First-principles data

[PBEsol ΔSCF on r²SCAN+rVV10 geometries] hydroxylated α-Al2O3 (0001) facet with bridge-bonded OH at a surface concentration of 15.3/nm², Al atom (bonded to 3 C, and to O of the surface) of intact adsorbed Al(iBu)3, surface coverage 0.73 nm⁻² (remark: its lab check passed, but had no case like this): ΔEB(Al 2p3/2) relative to the substrate line = -0.68 eV